Formula; Symmetry; Functional; E_mix (ref. ZnMoO4 and MgMoO4, both P2/c) [meV per atom]
MgZn3Mo4O16; C2; r2SCAN; -0.298